According to r²SCAN on HSE06 geometries, a S–Ca defect pair (S$_{N}$–Ca$_{Al}$) in aluminum nitride (net charge +1, electron spin 1/2, roughly Cs local symmetry) has a sum of Al atomic spin populations of -0.01 electrons, a sum of Ca atomic spin populations of 0.04 electrons, a sum of N atomic spin populations of 0.96 electrons and a sum of S atomic spin populations of 0.00 electrons.